DFT results

Ta3Al3C5 in P63/mmc, at 5 gigapascals / DFT (PBEsol) / length of lattice vector a: 3.222 Å / c lattice constant: 26.42 Å / ρ: 9.563 g/cm3 / mean NN distance: 2.068 Å / smallest first-neighbour distance of carbon: 1.860 Å / maximum distance from C to its first-shell neighbors: 2.238 Å